{"compound": "Pt5 cluster on Ir(111)", "system": "minimum-energy surface-parallel geometry", "method": "r2SCAN+rVV10", "minimum Pt-Pt interatomic distance in the cluster [Å]": 2.62, "shortest distance to a surface Ir atom [Å]": 2.59, "overall charge state of the cluster from Bader charge analysis [e]": -0.61, "μ_spin(cluster), Hirshfeld [Bohr magnetons]": 0.0, "metal–support adhesion energy of the whole cluster, with the free cluster held in its adsorbed shape (positive if bound) [eV]": 14.44}
{"compound": "silanol-terminated SiO2(101) in the α-cristobalite structure, αOH = 4.9 OH/nm² (single silanols only)", "system": "reaction La-O-H* + Hf(NMe2)4 → La-O-Hf(NMe2)3* + HNMe2 (next cycle's ligand exchange; following O-H* + LaCp3 → O-La(C5H5)2* + CpH and then O-La(C5H5)2* + H2O → O-La(C5H5)(OH)* + CpH and then O-La(C5H5)(OH)* + H2O → O-La(OH)2* + CpH; the grafted La is bonded to two O and two OH of the surface), lateral cell area of 1.63 nm²", "method": "HSE06-D3(BJ)//r2SCAN+rVV10", "remark": "r2SCAN+rVV10 missed its lab check on barriers; a barrierless path may exist; a lower path may exist", "ETS relative to separated reactants [eV]": -1.77, "backward barrier from the adsorbed products [eV]": 1.17, "overall kinetic barrier for reaction and desorption (largest cumulative climb between any state and a later one) [eV]": 1.14}
{"compound": "W(NtBu)2(NMe2)2 adsorbed on fluorinated monoclinic HfO2(-111), with 18.3 F per nm²", "system": "coverage 0.57 per nm², intact", "method": "r2SCAN+rVV10", "remark": "not checked against measurements; the surface is metastable, as it has a lower form; a bond of the surface opens", "adsorption energy, defined as E(adsorbate/surface) − E(surface) − E(free adsorbate) [eV]": -1.28}
{"compound": "[1-100] symmetric tilt grain boundary with (33-64) boundary plane in hcp Ru", "method": "PBEsol", "remark": "not checked against measurements; a lower structure may exist; may depend on the cell's size", "work of separation [J/m^2]": 5.51}
{"compound": "interstitial F at the coincidence interface of Pnma NiSi(010) with two sheets of graphene", "system": "one solute atom in 1.13 nm², cells matched 4:21 at the surfaces, in-plane twist 12.6°, graphene strains 2.4% and 1%", "method": "rev-vdW-DF2", "remark": "the same calculation in r2SCAN missed its lab check; an idealized interface, with no sites tried inside the graphene", "Rice-Wang work-of-separation change ΔW_sep per segregated atom ending up on the exposed graphene (positive if strengthening) [eV]": 3.35}
{"compound": "wurtzite Al0.75Sc0.25N co-doped with Zn (8.33% of cation sites) and Zr (8.33% of cation sites)", "system": "fully relaxed, single Al28Sc12Zr4Zn4N48 SQS, single domain", "method": "r2SCAN+rVV10", "clamped-ion piezoelectric coefficient e33 [C m⁻²]": -0.57, "internal-strain contribution to the piezoelectric constant e33 [C m⁻²]": 3.17, "clamped-ion elastic modulus C33 [GPa]": 361}
{"compound": "hydroxylated α-Al2O3(0001) surface with 15.3 bridging OH groups per nm²", "system": "ordered monolayer of the silanetriol C4H12O3Si (O-H* + R-Si(OH)3 → O-Si(OH)2R* + H2O, R = butyl), molecules packed at 3.41 per nm², 2 to a cell", "method": "r2SCAN+rVV10 on rev-vdW-DF2 geometries", "remark": "not checked against measurements; the silanes aren't cross-linked", "ΔE_rxn per molecule (vs uncoated surface + gas, negative if favourable) [eV]": -0.77}
{"compound": "ZrO2", "space_group": "Pca21", "system": "interstitial Pd", "method": "DD-RSH-CAM", "remark": "a lower state may be missing; this method missed its lab check on levels", "FWHM at 300 K of the luminescence from electron capture by a centre of charge +2 [eV]": 0.82}
{"compound": "vacancy-compensated Zn-doped HfO2 in the antipolar Pbca structure, 9.38% Zn on cation sites, 4.69% V_O on O sites", "system": "relaxed lattice parameters and positions (zero stress), one Hf29Zn3O61 SQS, no configurational averaging", "method": "r2SCAN+rVV10", "effective coordination number around Zn": 4.9, "average bond length of Zn [Å]": 2.072, "effective coordination number around Hf": 6.6, "average bond length of Hf [Å]": 2.124, "effective coordination number around O": 3.4, "average bond length of O [Å]": 2.121}
{"compound": "gas-phase dissociation SnCl2(SMe2) → SnCl(SMe2) + Cl", "method": "PBE0-D3(BJ)//ωB97X-D3(BJ)", "remark": "not checked against measurements", "0 K bond dissociation energy [eV]": 4.00}
{"compound": "O interstitial in an amorphous Ga-Zn mixed oxide (Ga:Zn = 1:1 by moles of metal)", "system": "charge 0, as a peroxide ion, with O bonded to Ga at 1.88 Å, Zn at 1.99 Å, and O bonded to Zn at 1.98 Å, Zn at 1.98 Å", "method": "r²SCAN", "remark": "a learned potential made the glass", "d_O–O [Å]": 1.480, "maximum harmonic wavenumber ν̃_max of the defect atoms, host held fixed [cm-1]": 885, "average Bader charge of those O atoms [e]": -0.71}
{"compound": "non-crystalline In-Zn oxide of metal composition In:Zn = 1:5", "system": "Zn atom (with a share of the trapped electrons; neighbours O at 1.95 and 2.00 Å; nearest metal Zn at 2.42 Å; 1.94 Å from the defect) at an O vacancy holding one H (charge -1; as H on metal; the missing O was bonded to 4 Zn; nearest metals Zn at 1.8 Å, Zn at 1.9 Å, Zn at 2.2 Å, Zn at 2.8 Å and Zn at 3.4 Å)", "method": "r2SCAN ΔSCF", "remark": "not checked against measurements; a learned potential made the glass; it may ionize in a larger cell; metals trap two of the electrons, and in HSE06 such forms are almost never as stable as charge +1; without the cell's charged background, about 0.2 eV higher per unit of positive charge", "core-electron binding energy shift ΔCEBE of Zn 2p from the Zn mean in the defect-free film [eV]": 0.55}
{"compound": "gaseous Pt(PF3)⁺", "system": "doublet, cation of: (trifluorophosphine)platinum", "method": "ωB97X-D3(BJ)", "Pt partial atomic charge (Hirshfeld) [e]": 0.58, "Hirshfeld charge on the PF3 ligand [e]": 0.42, "integrated spin density on the Pt atom (Hirshfeld partitioning)": 0.90, "Hirshfeld spin population on the trifluorophosphine ligand": 0.10}
{"compound": "antipolar Hf0.5Zr0.5O2 (Pbca, No. 61) with 6.25% N occupancy of the anion positions and 3.12% of the O positions unoccupied to compensate", "system": "relaxed lattice parameters and positions (zero stress), one Hf16Zr16O58N4 SQS, no configurational averaging", "method": "LDA", "remark": "not checked against measurements", "total energy difference with respect to the polar Pca2_1 polymorph [meV per formula unit]": 6.9}
{"compound": "Ni2Sc", "space_group": "Fd-3m", "system": "r2SCAN-relaxed structure", "method": "HSE06", "ρ₀λ product (constant mean free path approximation) [×10⁻¹⁶ Ω m²]": 14.7}
{"compound": "periodic bulk crystal of Ga2O3", "space_group": "C2/m", "system": "etch reaction 1/2 Ga2O3(s) + 3 Hacac(g) → Ga(acac)3(g) + 1.5 H2O(g)", "method": "RPBE//r2SCAN+rVV10", "remark": "only r2SCAN+rVV10 has a lab check's verdict", "overall reaction energy per atom removed [eV]": -0.11}
{"compound": "hexafluorobutadiene adsorbed on bare Rh(111)", "system": "coverage 1.01 per nm², intact", "method": "rev-vdW-DF2", "remark": "the same calculation in r2SCAN+rVV10 missed its lab check", "adsorption energy, defined as E(adsorbate/surface) − E(surface) − E(free adsorbate) [eV]": -2.73}
{"compound": "β-silicon nitride", "space_group": "P6_3/m", "system": "sulfur atom occupying a nitrogen lattice site, N site type: 3 × Si at mean 1.73 Å, spin polarization 0 μB at q = +1 and 1 μB at q = 0", "method": "HISS", "remark": "one charge is never the lowest (negative U)", "generalised configuration coordinate offset ΔQ between the +1 and 0 charge states [amu^½ Å]": 4.65, "largest atomic displacement between the +1 and 0 charge states [Å]": 0.81}
{"compound": "gallium nitride", "system": "hydrogen atom occupying a nitrogen lattice site, growth conditions chosen to minimise the dopant's formation energy, chemical potentials of -0.71 eV (H) and -1.3 eV (N) referenced to the elements", "method": "r2SCAN with HSE06 band edges", "remark": "not checked against measurements", "defect formation energy at the valence band maximum (q = +2) [eV]": -0.76, "defect formation energy at the valence band maximum (q = +1) [eV]": 1.59, "defect formation energy at the valence band maximum (q = 0) [eV]": 3.59, "defect formation energy at the valence band maximum (q = -1) [eV]": 7.25, "E_form (EF at midgap) [eV]": 2.45}
{"compound": "Cl on As's site in free-standing monolayer arsenene (buckled honeycomb)", "method": "HSE06", "stable charge state at midgap Fermi level [e]": 0.00, "stable charge state, max. [e]": 0.00, "lowest stable charge state [e]": -1}
{"compound": "NbSrO3", "space_group": "Pnma", "system": "geometry optimized at the r²SCAN level, axis convention a < c < b", "method": "LAK", "ballistic conductance per unit area across the (001) plane [×10¹⁵ S/m²]": 0.513, "ballistic conductance per unit area across the (100) plane [×10¹⁵ S/m²]": 0.519, "ballistic conductance per unit area across the (010) plane [×10¹⁵ S/m²]": 0.445, "ballistic conductance per unit area across the (110) plane [×10¹⁵ S/m²]": 0.533, "ballistic conductance per unit area across the (101) plane [×10¹⁵ S/m²]": 0.452, "ballistic conductance per unit area across the (011) plane [×10¹⁵ S/m²]": 0.530}
{"compound": "an isolated pair of neutral S atoms", "system": "lowest electronic state found, head-on collision, by centre-of-mass energy", "method": "scalar-relativistic r2SCAN", "remark": "not checked against measurements", "r_min at 1000 eV [Å]": 0.4286, "r_min at 3000 eV [Å]": 0.2636}
{"compound": "Ti(NH3)Br3* fragmentation step giving TiBr3* + NH3* on a TiN(100) slab with an N/Ti mixed termination", "method": "harmonic transition-state theory on optB88-vdW//rev-vdW-DF2", "remark": "the same calculation in rev-vdW-DF2 missed its lab check on barriers; a lower minimum than the products' lies just after the saddle", "300 °C reverse rate constant per site at unit coverages, log10(k/s⁻¹)": 8.2}
{"compound": "amorphous MoO3 slab with a surface OH density of 4.1 per nm², modeling the native oxide on molybdenum", "system": "reaction [C2H5O]* + Hf(NMe2)4 → NMe2* + [C2H5O]Hf(NMe2)3 (Hf(NMe2)4 = tetrakis(dimethylamido)hafnium) at a full inhibitor layer of ethanol (bound by EtOH + OH* → C2H5O* + H2O; 3.4 per nm²), in-plane cell area 1.46 nm², pressure of the gas 10 Pa", "method": "transition-state theory on optB88-vdW//r2SCAN+rVV10", "remark": "not checked against measurements; from a constrained structure, not a true saddle; one patch of a glass that a learned potential made; with estimated vibrations", "log10(k_−1/s⁻¹) for the reverse step at 250 °C": 7.9, "log10 of the reaction probability at 250 °C": 0.0}